DFT results

At the PBEsol+D3(BJ) level, BeCd3TeSe3 (R3m) (remark: doubtful: it includes the strain energy of another functional's geometry) shows an energy of mixing from BeCd3Se4 and BeCd3Te4 in the P-43m structure of 13.89 meV/atom.

According to LAK, BeCd3Te2Se2 (Cmm2) has an energy of mixing from BeCd3Se4 and BeCd3Te4 in the P-43m structure of 19.21 meV/atom.